{"compound": "NdNi6Ge4", "space_group": "P-6m2", "system": "(0001) surface, no spin", "method": "DFT (LDA)", "surface energy [J/m2]": 1.81}
{"compound": "magnesium iridium boride MgIr₄B₄", "space_group": "P4₂/n, tetragonal", "system": "(130)-oriented surface", "method": "DFT-r2SCAN", "surface energy [J/m2]": 1.54}
{"compound": "ullmannite-type NiSbSe (100) surface", "system": "spin polarization neglected", "method": "r2SCAN+rVV10", "surface energy [J/m2]": 0.73}
{"compound": "intermetallic Hf₂In (312) surface", "space_group": "I4/mcm, tetragonal", "method": "r2SCAN+rVV10", "surface energy [J/m2]": 1.81}